Computed values

Q: What does ωB97M-V without VV10//ωB97X-D3(BJ) give for gaseous Zn(OH)(dmap) (name: (1-dimethylamino-2-propoxo)(hydroxo)zinc)?
A: The dipole moment is 3.37 D.

Q: What does r2SCAN on HSE06 geometries give for a Ga-on-Si substitution (Ga<sub>Si</sub>) in 4H-SiC (4H polytype, charge 0, spin 1/2, on the hexagonal site of Si, about C1 symmetry, nucleus: Si with 4 C at 1.85 to 1.89 Å, 1.85 Å from the atom with the most spin) (remark: the isotropic part lacks core polarization)?
A: The isotropic ²⁹Si hyperfine coupling a is 12.2 MHz and the axial ²⁹Si hyperfine coupling b (A∥ = a + 2b) is 0.27 MHz.

Task: estimate the ωB97M-V//ωB97X-D3(BJ) result for dissociative electron ionisation of an isolated OsO<sub>3</sub>F molecule into OsO<sub>3</sub>⁺, atomic fluorine and 2 outgoing electrons (remark: not checked against measurements).
Answer: thermochemical threshold energy at 0 K 13.95 eV

Q: What does r2SCAN+rVV10 give for a shorted FeCAP made of (001)-oriented Pca21 Hf<sub>0.5</sub>Zr<sub>0.5</sub>O<sub>2</sub> and Mo(110) electrodes (8 cation planes thick, ordered alloy, bcc Mo strained to fit the film, abrupt single-domain model, polarization counted from cubic fluorite, with 1/2 F added for each outermost cation at its top interface, polarized away from the top interface, planes counted from the interface that the polarization points away from) (remark: not checked against measurements)?
A: The density of states at the Fermi level in cation plane 1 is 0.058 per eV per cation, the density of states at the Fermi level in cation plane 2 is 0.0030 per eV per cation, the density of states at the Fermi level in cation plane 3 is 0.00019 per eV per cation, the density of states at the Fermi level in cation plane 4 is 1.8e-05 per eV per cation, the density of states at the Fermi level in cation plane 5 is 4.2e-05 per eV per cation and the density of states at the Fermi level in cation plane 6 is 0.00068 per eV per cation.